Simulation summary

Within SCAN+rVV10, K4InBrCl4 in Cm (remark: doubtful: it includes the strain energy of another functional's geometry) is found to have an E_mix (ref. K₄InBr₅ and K₄InCl₅, both I4/m) of 4.144 meV atom⁻¹.